Simulation summary

DFT-PBEsol predicts that the band of the Si-O stretch of OH bonded to Si (mixed with the bend of OH bonded to Si; motion of the slab's own bonds; 6 modes per cell) at the reacting site before the step O-H* + HfCp(NMe2)3 → O-Hf(C5H5)(NMe2)2* + HNMe2 on α-cristobalite SiO2(101) with 4.9 single silanols per nm² (1.6 nm² cell) has an average length of the stretching bonds of 1.641 Å.